Calculated properties

- tetragonal TiRh2Al3 [P4/mmm, No. 123], (110) facet, 6.2 Å film: r²SCAN+SOC mean density of states in a window of roughly ±0.2 eV centred on EF 0.778 states/eV per atom
- Bi2InSbTe6, slab model of the (010) surface, about 10 Å thick (on the ordered crystal's own axes), with Sc for the outermost Sb: HISS theoretical energy band gap 0.0 eV
- monoclinic FeBi2HfO6 [P21/c, No. 14]: DFT (PBEsol) VRH shear modulus G 52.08 GPa, Young's modulus (Voigt–Reuss–Hill average) 140.2 GPa, largest local magnetic moment (spin contribution) 3.430 Bohr magnetons, Poisson's ratio (Hill) 0.345, polycrystalline longitudinal elastic wave velocity vl 4.779 km s⁻¹, polycrystalline transverse sound velocity 2.322 km s⁻¹
- tetragonal Rh5CuAl4 [P4/mmm, No. 123], (110) facet, 4.2 Å film: SevenNet-l3i5 (machine-learned potential) surface energy per unit area 1.6 J m-2